DFT results

fluorine-passivated Si(100)-2×1 surface with a single F on every dimer atom, Ti atom (bonded to 4 N, and to F of the surface) of intact adsorbed Ti(NMe2)4, surface coverage 0.85 nm⁻² / r2SCAN ΔSCF on r2SCAN+rVV10 geometries (remark: not checked against measurements; partly dissociated, with a bond stretched by over 18%; at best metastable, as a reacted form is lower; less sure for a transition metal in a compound) / core-level Ti 2p3/2 binding-energy shift (relative to Ti bonded to 4 N in gaseous Ti(NMe2)4): 1.35 eV / initial-state part of the Ti 2p3/2 shift (relative to Ti bonded to 4 N in gaseous Ti(NMe2)4): 2.45 eV / final-state (screening) part of the Ti 2p3/2 shift (relative to Ti bonded to 4 N in gaseous Ti(NMe2)4): -1.10 eV
clean C54 TiSi2(001) surface, surface Ti atom (bonded to 8 Si, and to Cl of the adsorbate; 0.1 Å above the adsorbate-free surface's top heavy atom; one of 3 alike) beside reacted InCl3 (split into In (on Si) and 3 × Cl (on Ti)), surface coverage 0.64 nm⁻² / PBEsol ΔSCF on r2SCAN+rVV10 geometries (remark: its lab check passed, but had no case like this; the thin slab distorts; the surface is metastable, as it has a lower form; other products may be lower) / ΔEB(Ti 2p3/2) relative to the substrate line: 0.81 eV